Task: estimate the r2SCAN meta-GGA result for Pd3Sn4 (C2/m) (remark: metallic, and in good metals electrons carry most of the heat).
Answer: K/μ 2.89, longitudinal wave speed cL 4.08 km/s, shear wave velocity 1.99 km/s, mean sound velocity vm 2.23 km/s, Debye temperature 242 K and minimal lattice thermal conductivity (k_min) 0.60 W/m·K

Q: What does r2SCAN+rVV10 give for KNbS₄Tl₂ (Pmn2₁, No. 31)?
A: The Nb–S nearest-neighbor distance is 2.27 Å, the Tl–S nearest-neighbor distance is 2.84 Å and the K–S nearest-neighbor distance is 3.07 Å.

Task: estimate the r2SCAN+U result for Co₃Ni₃O₁₆Te₂ (Cm, No. 8).
Answer: magnetic moment per atom 0.0 μB per atom

Q: What does r2SCAN+U give for CuLa₂O₆Ti (P2₁/c, No. 14)?
A: The mean Cu spin moment together with the spin it induces in its surroundings is 1 μB.